First-principles data

We ran r2SCAN meta-GGA on RuIr intermetallic (No. 187) and found that its minimum Ru–Ir interatomic distance is 2.67 Å.

We ran r2SCAN+rVV10 on PdTe2Se (P-1) and found that its Se–Se nearest-neighbor distance is 2.37 Å and its minimum Pd–Te interatomic distance is 2.65 Å.

We ran r2SCAN meta-GGA on Co2Rh5Ir2 intermetallic (No. 12) and found that its Co–Co nearest-neighbor distance is 2.55 Å, its Ir–Ir nearest-neighbor distance is 2.59 Å, its minimum Co–Rh interatomic distance is 2.60 Å, its Rh–Rh nearest-neighbor distance is 2.64 Å and its minimum Rh–Ir interatomic distance is 2.66 Å.

When Rh2NbSi (rhodium niobium silicide) (No. 123) is calculated with r2SCAN meta-GGA, the minimum Rh–Si interatomic distance is 2.46 Å and the Nb–Nb nearest-neighbor distance is 2.83 Å.

When Tl2CuCrS4 (thallium copper chromium sulfide) (No. 70) is calculated with r2SCAN meta-GGA, the minimum Cr–S interatomic distance is 2.14 Å, the minimum Cu–S interatomic distance is 2.29 Å and the minimum Tl–S interatomic distance is 3.19 Å.

We ran r2SCAN meta-GGA on Tm2OsB6 (thulium osmium boride) (No. 55) and found that its B–B nearest-neighbor distance is 1.72 Å, its minimum Os–B interatomic distance is 2.32 Å and its minimum Tm–B interatomic distance is 2.56 Å.

We ran r2SCAN meta-GGA on SrIrPdGa2 intermetallic (No. 129) and found that its minimum Ir–Ga interatomic distance is 2.49 Å, its minimum Pd–Ga interatomic distance is 2.54 Å and its minimum Sr–Ir interatomic distance is 3.26 Å.

We ran r2SCAN meta-GGA on SrAgAl2 intermetallic (No. 160) and found that its minimum Ag–Al interatomic distance is 2.58 Å and its minimum Sr–Ag interatomic distance is 3.31 Å.

When Ba3Mg3Al8 intermetallic (No. 71) is calculated with r2SCAN meta-GGA, the Al–Al nearest-neighbor distance is 2.75 Å, the minimum Mg–Al interatomic distance is 2.91 Å, the Mg–Mg nearest-neighbor distance is 3.20 Å and the minimum Ba–Al interatomic distance is 3.41 Å.

When RhIn8Bi2 intermetallic (No. 8) is calculated with r2SCAN meta-GGA, the minimum Rh–In interatomic distance is 2.76 Å, the In–In nearest-neighbor distance is 2.86 Å and the minimum In–Bi interatomic distance is 3.10 Å.

We ran r2SCAN+U on MnIn2SbO8 (Cmmm) and found that its minimum Mn–O interatomic distance is 1.85 Å, its minimum Sb–O interatomic distance is 1.94 Å and its minimum In–O interatomic distance is 2.10 Å.

We ran r2SCAN+rVV10 on Cl2Cs2F4Ti (No. 12) and found that its minimum Ti–F interatomic distance is 1.86 Å, its minimum Ti–Cl interatomic distance is 2.38 Å and its minimum Cs–F interatomic distance is 3.17 Å.

We ran r2SCAN meta-GGA on Be2CsH2P (No. 63) and found that its minimum Be–H interatomic distance is 1.52 Å, its minimum Be–P interatomic distance is 2.17 Å and its minimum Cs–H interatomic distance is 3.26 Å.

When In3Ga2F9 (indium gallium fluoride) (No. 167) is calculated with r2SCAN meta-GGA, the minimum Ga–F interatomic distance is 1.84 Å and the minimum In–F interatomic distance is 2.53 Å.

When Y3Sc2Mg2 intermetallic (No. 65) is calculated with r2SCAN meta-GGA, the Sc–Sc nearest-neighbor distance is 2.98 Å, the minimum Sc–Mg interatomic distance is 3.25 Å, the minimum Y–Sc interatomic distance is 3.37 Å and the Y–Y nearest-neighbor distance is 3.42 Å.

When MgSc2S3 (magnesium scandium sulfide) (No. 62) is calculated with r2SCAN meta-GGA, the minimum Mg–S interatomic distance is 2.55 Å and the minimum Sc–S interatomic distance is 2.58 Å.